First-principles data

Within rVV10, a neutral v(V) center (next to 1 S and 5 Se) in WVS2Se2 (No. 1) (24-atom cell, from the pure elements) is found to have a defect formation energy of 3.72 eV.
Within SCAN+rVV10, a neutral Hg(Cd) center in Cd2HgS2Se (No. 119) (30-atom cell, from the pure elements) (remark: doubtful: it includes the strain energy of another functional's geometry) is found to have a defect formation energy of 1.10 eV.
A neutral Zn vacancy (6-fold site) in La3Ag5Zn6 (C2/m) (28-atom cell, from the pure elements) was studied in HSE06 (remark: doubtful: it includes the strain energy of another functional's geometry), where its defect formation energy equals 0.81 eV.
Within TM, a neutral V(Sb) center in BaFe4Sb12 (No. 204) (34-atom cell, from the pure elements) (remark: doubtful: it includes the strain energy of another functional's geometry) is found to have a defect formation energy of 3.09 eV.
Within PET-OMAD-S (machine-learned potential), a neutral Ir-on-Ga antisite in Zr4IrGa (P4/mcc) (24-atom cell, from the pure elements) is found to have a defect formation energy of -0.24 eV.
Within LDA, a neutral V(Se) center (site 3 of 6) in β-KP2SbSe6 (40-atom cell, from the pure elements) (remark: doubtful: it includes the strain energy of another functional's geometry) is found to have a defect formation energy of 0.88 eV.
Within PBEsol, a neutral V(P) center (next to 3 Ga and 1 In) in InGa2P2Sb (No. 8) (36-atom cell, from the pure elements) (remark: doubtful) is found to have a defect formation energy of 2.50 eV.
A neutral V(Cd) center (site 2 of 3) in Cd3Hg2ZnS6 (No. 156) (48-atom cell, from the pure elements) was studied in r2SCAN (remark: doubtful), where its defect formation energy equals 4.08 eV.
Within r2SCAN, a neutral V(O) center (2-fold site) in BaZnCr2O8 (No. 148) (36-atom cell, from the pure elements) is found to have a defect formation energy of 3.01 eV.
A neutral C(i) center in Ba4Ag3Cu (No. 25) (32-atom cell, from the pure elements) was studied in BEEF-vdW (remark: doubtful: it includes the strain energy of another functional's geometry), where its defect formation energy equals 1.78 eV.
Within r2SCAN, a neutral O vacancy (site 2 of 2) in CaAgAsO4 (Cmcm) (28-atom cell, from the pure elements) is found to have a defect formation energy of 3.14 eV.
Within vdW-DF-C09, a neutral Cl(i) center in Na3LuCl6 (No. 148) (30-atom cell, from the pure elements) (remark: doubtful: it includes the strain energy of another functional's geometry) is found to have a defect formation energy of 0.13 eV.
A neutral V(Se) center (site 2 of 2) in Cu2HgSnSe3Te (No. 8) (32-atom cell, from the pure elements) was studied in PBEsol, where its defect formation energy equals 1.44 eV.
A neutral Ga(Al) center (site 3 of 3) in ordered Ga0.25Al0.75N (No. 9) (32-atom cell, from the pure elements) was studied in r2SCAN+D4, where its defect formation energy equals 1.90 eV.
Within r2SCAN+rVV10, a neutral N(i) center in Ti2Pt (No. 139) (27-atom cell, from the pure elements) (remark: doubtful) is found to have a defect formation energy of -2.11 eV.
Within HSE06, a neutral H interstitial in SrPtSb (P-6m2) (24-atom cell, from the pure elements) (remark: doubtful: it includes the strain energy of another functional's geometry) is found to have a defect formation energy of 0.20 eV.
Within HSE06, a neutral V(Mn) center in Sr2MnAsO6 (No. 87) (40-atom cell, from the pure elements) (remark: doubtful: it includes the strain energy of another functional's geometry) is found to have a defect formation energy of 5.28 eV.
Within PET-OMat-S (machine-learned potential), a neutral P(B) center in wurtzite boron monophosphide (36-atom cell, B-rich) is found to have a defect formation energy of 3.32 eV.
A neutral V(Hf) center (15-fold site) in Hf5MnSb2 (No. 15) (32-atom cell, from the pure elements) was studied in SevenNet-l3i5 (machine-learned potential), where its defect formation energy equals 1.99 eV.
A neutral V(Al) center (site 1 of 2) in AlSeO4F (No. 2) (28-atom cell, from the pure elements) was studied in PBEsol, where its defect formation energy equals 14.18 eV.
A neutral V(Zn) center (site 1 of 3) in MgCd2Zn3Se6 (No. 156) (36-atom cell, from the pure elements) was studied in PET-OMat-S (machine-learned potential), where its defect formation energy equals 2.99 eV.
A neutral V(S) center (next to 4 Pb and 2 Sn) in PbCdSn2S4 (No. 6) (32-atom cell, from the pure elements) was studied in r2SCAN+rVV10, where its defect formation energy equals 2.38 eV.
A neutral V(Ni) center in MgScPdNi (No. 216) (32-atom cell, from the pure elements) was studied in MACE-MPA-0 (machine-learned potential), where its defect formation energy equals 0.77 eV.
A neutral V(W) center in Ti4WIn3 (No. 123) (32-atom cell, from the pure elements) was studied in PET-OMat-S (machine-learned potential), where its defect formation energy equals 1.80 eV.
Within HSE06, a neutral H(i) center in AgPbSeF (No. 129) (32-atom cell, from the pure elements) (remark: doubtful: it includes the strain energy of another functional's geometry) is found to have a defect formation energy of 1.93 eV.
A neutral V(Al) center (site 4 of 5) in Ga2Al5As4Sb3 (No. 160) (42-atom cell, from the pure elements) was studied in PBEsol (remark: doubtful: it relaxed to a cell whose proportions differ from the given one's by over 8%), where its defect formation energy equals 3.53 eV.
Within PET-OMAD-S (machine-learned potential), a neutral V(Au) center (site 3 of 4) in PdAu7Ag4 (No. 2) (24-atom cell, from the pure elements) is found to have a defect formation energy of 0.92 eV.
A neutral V(Te) center in Ag3GaTe4 (No. 121) (32-atom cell, from the pure elements) was studied in SOGGA (remark: doubtful: it includes the strain energy of another functional's geometry), where its defect formation energy equals 0.92 eV.
A neutral V(Se) center (site 1 of 2) in MgPb3S2Se2 (No. 25) (32-atom cell, from the pure elements) was studied in PBEsol, where its defect formation energy equals 2.24 eV.
A neutral V(Yb) center in ytterbium diboride (YbB2) (No. 191) (54-atom cell, B-rich) was studied in HSE06 (remark: doubtful: it includes the strain energy of another functional's geometry), where its defect formation energy equals 2.95 eV.
Within PET-MAD-S 1.6 (machine-learned potential), a neutral Pd vacancy in La2Pd6Zn (P-3m1) (27-atom cell, from the pure elements) is found to have a defect formation energy of 1.41 eV.
Within PBEsol, a neutral V(S) center (site 2 of 3) in ordered ZnS0.5Se0.5 (No. 6) (24-atom cell, from the pure elements) is found to have a defect formation energy of 3.79 eV.